1. Zn3Hg3S4Se2 (P1): DFT (PBE) formation energy from the elements -0.53 eV atom⁻¹
2. Bi2SSe2 (R-3m), sheet, 1 layer: DFT-LDA ionization potential (IP) 6.19 eV